First-principles data

crystal  space group  case  functional  remark  result
hydroxylated α-Al2O3 (0001) facet with bridge-bonded OH at a surface concentration of 15.3/nm²  -  C atom (in a molecule with no bond to the surface; bonded to 3 C and Hf; one of 2 alike) of intact adsorbed Hf(MeCp)2Me(OMe), coverage 0.73 per nm²  r2SCAN ΔSCF on r2SCAN+rVV10 geometries  not checked against measurements  core-level C 1s binding-energy shift (relative to C bonded to 3 C and Hf in gaseous Hf(MeCp)2Me(OMe)) -0.85 eV; initial-state part of the C 1s shift (relative to C bonded to 3 C and Hf in gaseous Hf(MeCp)2Me(OMe)) -0.16 eV; final-state (screening) part of the C 1s shift (relative to C bonded to 3 C and Hf in gaseous Hf(MeCp)2Me(OMe)) -0.69 eV
aluminum nitride (AlN)  No. 216  in tension along [100], other stresses relaxed  r2SCAN  past the first instability in r2SCAN  true tensile stress at 52.5% strain 95.8 GPa
cubic yttria  No. 206  fluorine-fluorine pair (F_O–F_O), charge 0, atom: F with 4 Y at 2.32 to 2.46 Å, 1 F at 2.48 Å and 4 O at 2.58 to 2.71 Å, part of the defect  r2SCAN ΔSCF  such values missed their lab check, which had only other elements  F 1s core-level binding energy shift relative to substitutional F on the O site in charge state +1 -1.57 eV; F 1s initial-state CLS vs. F_O (q = +1) -1.39 eV; final-state component of the F 1s CLS (vs. F_O with q = +1) -0.18 eV
diamond (carbon)  -  silver on a lattice site, charge +1, spin 1, about C3v symmetry, nucleus: C with 4 C at 1.52 to 1.55 Å, 2.27 Å from the atom with the most spin, mean of 6 alike  r2SCAN on HSE06 geometries  -  net unpaired spin inside the atomic Voronoi polyhedron 0.037 electrons
amorphous gallium zinc oxide with an atomic Ga:Zn ratio of 1:2  -  H atom (of a hydroxyl; nearest O at 0.969 and 2.12 Å; its O has Ga at 1.89 Å (which has 4 O), Zn at 2.03 Å (4 O)) at interstitial H (charge -1; as a hydroxyl; nearest metals Ga at 2.5 Å, Zn at 2.6 Å, Ga at 2.7 Å, Zn at 2.7 Å and Zn at 2.7 Å)  HSE06 on r2SCAN geometries  such values missed their lab check, which had only other elements; a learned potential made the glass; metals trap two of the electrons, and in HSE06 such forms are almost never as stable as charge +1  ²H QCC (C_Q) 0.284 MHz; electric field gradient asymmetry parameter 0.07
tetragonal (P42/nmc) HfO2:Na with Na at a cation-site fraction of 6.25% and compensating V_O at an O-site fraction of 4.69%  -  stress-free, one quasi-random Hf30Na2O61 cell  HSE06 on r2SCAN+rVV10 geometries  not checked against measurements; the tetragonal cell is distorted, and is tetragonal only on average  highest occupied level relative to that of the polar Pca2_1 phase, aligned at the anions -0.08 eV; conduction-band offset relative to the polar Pca21 phase (anion-aligned) 0.38 eV
polar orthorhombic (Pca21) HfO2 with Sn on 6.25% of the cation sites  -  (001) film at 0% biaxial strain, one quasi-random Hf30Sn2O64 cell  r2SCAN+rVV10  -  effective coordination number (ECN) of Sn 6.6; mean bond length of tin atoms 2.116 Å; effective coordination number (ECN) of Hf 6.8; mean bond length of hafnium atoms 2.131 Å; effective coordination number (ECN) of O 3.4; mean bond length of oxygen atoms 2.129 Å
β-Si3N4(0001) covered with NH2 (6.0 nm⁻²) and NH (6.0 nm⁻²)  -  band of the antisymmetric N-H stretch of NH2 bonded to Hf (the lower in wavenumber of 2 such; one mode per cell) at the reacting site after the step N-HfCl2(NH2)* + NH3 → N-HfCl(NH2)2* + HCl (earlier: HfCl4 binds at N-H and loses Cl as HCl, then NH3 replaces the grafted group's Cl with NH2, releasing HCl), 1.5 nm² cell  r2SCAN+rVV10  the product may have lower forms  mean bond length ⟨r⟩ of the stretching bonds 1.019 Å; bond-projected interatomic force constant in Cartesian coordinates 39.7 eV/Å²